Simulation summary

[RPBE on r²SCAN geometries] W-site Pd in amorphous W₄N, site average (remark: not checked against measurements; a learned potential made the glass; sites were chosen for an easy hop of the host's atom): migration energy for exchange with a neighbouring W vacancy = 0.45 eV